1. BaCuSi2O6 (space group I41/acd): r2SCAN meta-GGA constant-volume specific heat (Cv, 298 K) 0.485 J/(g K)
2. pyrite-type NiAs₂ (space group Pa-3), p-type conduction: r2SCAN + spin-orbit coupling (remark: The undoped crystal's own electrons and holes change the coefficient by 10 μV/K or more up to 10²¹ per cm³ at 300 K, up to 10²¹ at 600 K and up to 10²¹ at 900 K, and the second set's often at heavier doping and lower temperature too. Those values hang on the overlap, and on giving electrons and holes the same relaxation time. r2SCAN can close a real gap. HSE06 gives these bands no gap) thermopower S with 1e+18 carriers/cm³ at 600 K 40 μV/K, thermopower S with 1e+19 carriers/cm³ at 600 K 41 μV/K, thermopower S with 1e+20 carriers/cm³ at 600 K 42 μV/K, thermopower S with 1e+21 carriers/cm³ at 600 K 48 μV/K